* CrN$_{5}$Ti$_{2}$Zr$_{2}$ (110) surface [I4/mmm], slab thickness = 6.6 Å: r2SCAN+rVV10 density of states N(E) averaged over approximately E$_{F}$ ± 0.2 eV 0.308 states/eV per atom, spin polarization ratio near the Fermi energy 5.75 %, largest atomic spin magnetic moment 3.082 Bohr magnetons
* Al$_{2}$As$_{3}$Ga$_{3}$N$_{2}$ [Cm], neutral As self-interstitial (As$_\text{i}$), 40 atoms per supercell: LDA net spin magnetization integrated over the cell 0.930 Bohr magnetons, largest atomic spin magnetic moment 0.379 Bohr magnetons
* MgN$_{6}$Sc$_{5}$ (010) surface [C2/m], slab thickness = 14.2 Å: r2SCAN mean nearest-neighbour (NN) spacing 2.175 Å, z$_{max}$ − z$_{min}$ of the slab's atomic positions 12.66 Å, shortest interatomic contact 2.082 Å
* RhSnSr [P4/nmm], neutral Rh vacancy (V$_\text{Rh}$), 24 atoms per supercell: PBEsol density of states N(E) averaged over approximately E$_{F}$ ± 0.4 eV 0.708 states/eV per atom